compound  system  functional  remark  result
the aqueous cleavage of the Si-H bond of Si(OSiH3)2(SiH3)-H (a cluster model of silicon's native oxide) by HF with H3O⁺  3 further explicit waters, etchant at 1 mol/L, its parts already together, associative path  ωB97M-V/C-PCM//B3LYP-D4  this method missed its lab check  largest free energy barrier at 25 °C measured from the reactants or any preceding minimum 95.7 kJ/mol; log10 of the Eyring rate constant per bond (s⁻¹) at 25 °C and 1 M preassociated etchant -4.0
the aqueous cleavage of the Si-N bond of SiF3-NHSiH3 (a cluster model of silicon nitride) by OH⁻  6 further explicit waters, etchant at 1 mol/L, associative path  PBE0-D3(BJ)/SMD//B3LYP-D4  this method missed its lab check; ωB97M-V's Si-N barriers are far below those from measured etch rates  largest free energy barrier at 25 °C measured from the reactants or any preceding minimum 58.7 kJ/mol; decadic logarithm of the Eyring–Polanyi rate per bond in s⁻¹ at 25 °C with etchant at 1 mol dm⁻³ 2.5
OH⁻/N(CH3)4⁺ attack on the Si–O bond of Si(NH2)(OH)2–OSiH3 (SiON cluster model) in water  associative reaction path, 1 M etchant as a preformed complex, 3 added explicit waters  PBE0-D3(BJ)/SMD//B3LYP-D4  this method missed its lab check  largest free energy barrier at 25 °C measured from the reactants or any preceding minimum 59.3 kJ/mol; log10 of the Eyring rate constant per bond (s⁻¹) at 25 °C and 1 M preassociated etchant 2.4
breaking of the Si-Ge bond in a cluster model of SiGe, SiH2(GeH3)-GeH3, on reaction with HF in the aqueous phase  explicit solvation by 4 further H2O, 1 mol dm⁻³ etchant, by an associative mechanism  ωB97M-V/C-PCM//B3LYP-D4  this method missed its lab check; a structure keeps a stray imaginary mode; ωB97M-V's barriers for Ge and SiGe are far above those from measured etch rates  largest free energy barrier at 25 °C measured from the reactants or any preceding minimum 109.5 kJ/mol; decadic logarithm of the Eyring–Polanyi rate per bond in s⁻¹ at 25 °C with etchant at 1 mol dm⁻³ -6.4
Si-Si scission by F⁻(aq) (Si model cluster: SiF3-Si(OH)3)  1 M etchant, 3 more waters treated explicitly, associative channel, distinct from the lowest-lying path found  ωB97M-V/SMD//B3LYP-D4  this method missed its lab check; rough, as a constrained structure stands in for a saddle  largest free energy barrier at 25 °C measured from the reactants or any preceding minimum 95.2 kJ/mol
Si-O bond breaking by H2O in the water-solvated Si(OSiH3)(OH)2-OSiH3 cluster model of SiO2  +6 explicit H2O, pure H2O, associative, not the lowest path found  LC-ωPBE-D3(BJ)/SMD//B3LYP-D4  this method missed its lab check  largest free energy barrier at 25 °C measured from the reactants or any preceding minimum 76.0 kJ/mol
aqueous oxidation of the Si-Sb bond of SiH2(OH)-SbH2 (a cluster model of antimony-doped silicon) by HO2⁻  stepwise oxidation mechanism, 3 additional explicit waters, etchant concentration 1 mol/L  DLPNO-CCSD(T)/CBS//B3LYP-D4 plus ωB97M-V/SMD solvation  this method missed its lab check  Δ‡G at 25 °C (greatest increase from the reactants or any preceding local minimum, counting those off the path) 43.1 kJ/mol; decadic logarithm of the Eyring–Polanyi rate per bond in s⁻¹ at 25 °C with etchant at 1 mol dm⁻³ 5.2
aqueous oxidation of the Si-H bond of SiH2(CH3)-H (a cluster model of hydrogen-rich SiC or SiCO) by H2O2  3 addl. explicit H2O, 1 M etchant, alt. path (not lowest found), stepwise oxidation  PBE0-D3(BJ)/SMD//B3LYP-D4  this method missed its lab check  largest free energy barrier at 25 °C measured from the reactants or any preceding minimum 136.1 kJ/mol